Computed values

interstitial H near the a-Al2O3/a-SiO2 interface, z = 2.5 Å into a-Al2O3 (z = 0 at interface 2), nearest bonded atoms 1 O at q = +1 and 2 Al at q = -1 / r2SCAN (remark: one site in one model; a metastable level in HSE06; the same calculation in HSE06 missed its lab check) / (0/-1) charge transition level above the a-Al2O3 VBM: 1.24 eV